[HSE06 on r2SCAN+rVV10 geometries] AbbA-BccB-CaaC-AccA-stacked 4-layer GaSe, sites lettered from the bottom, anions in capitals (remark: not checked against measurements): CBM weight on layer 1 from the bottom = 21 %, CBM weight on layer 2 from the bottom = 32 %, CBM weight on layer 3 from the bottom = 30 %, CBM weight on layer 4 from the bottom = 17 %